First-principles data

## ordered K1.5Na0.5AuAs in Pm, monoclinic
r²SCAN+rVV10 results
calculated least direct gap: 1.14 eV
calculated band gap with spin-orbit coupling: 0.92 eV

## rhodium indium germanide RhIn6Ge2 in P-62m, hexagonal
r²SCAN results
field gradient Vzz (Rh): 3.32 ×10²¹ V/m²
field gradient's asymmetry (Rh): 0.00
field gradient Vzz (Ge): 3.00 ×10²¹ V/m²
field gradient's asymmetry (Ge): 0.00
quadrupole coupling size (Ge): 14.2 MHz
highest NQR line (Ge): 2.37 MHz